First-principles data

r²SCAN run on GaN, complex of an As-for-N substitution and a Zn-for-Ga substitution, charge -1, atom: Zn with 3 N at 2.00 Å and 1 As at 2.26 Å, part of the defect finished: net Bader charge on Zn in the ground state = 0.96 e
r²SCAN run on AuAl2 (space group Fm-3m), Zn diffusion by exchange with a vacancy, on Al's site, paired with a vacancy of Al finished: QTAIM (Bader) net atomic charge of Zn at the saddle point = 0.35 e, μ(Zn) at the transition state = 0 Bohr magnetons, saddle-point relaxation volume = 0.9 Å³, shortest Zn–Au separation in the transition-state geometry = 2.63 Å, shortest Zn–Al separation in the transition-state geometry = 2.92 Å
r²SCAN run on ZnSe, complex of a vacant Se site and a H interstitial defect, charge +1, atom: Zn with 1 H at 1.78 Å and 3 Se at 2.45 to 2.55 Å, 1.8 Å from the defect finished: net Bader charge on Zn in the ground state = 0.81 e, defect-induced change in the Bader charge on zinc = 0.01 e